{"compound": "hydroxylated α-cristobalite SiO₂(101) (single silanols, 4.9 OH/nm²)", "system": "band of the Si-O stretch of OH bonded to Si (mixed with the bend of OH bonded to Si; motion of the slab's own bonds; 5 modes per cell) at the reacting site before the step O-H* + Ru(EtCp)(dmpd) → O-Ru(dmpd)* + EtCpH (dmpd = 2,4-dimethylpentadienyl), slab model with a cell area of 1.6 nm²", "method": "rev-vdW-DF2", "remark": "not checked against measurements", "integrated IR absorption intensity per cell, polarised along the surface normal [km/mol]": 320}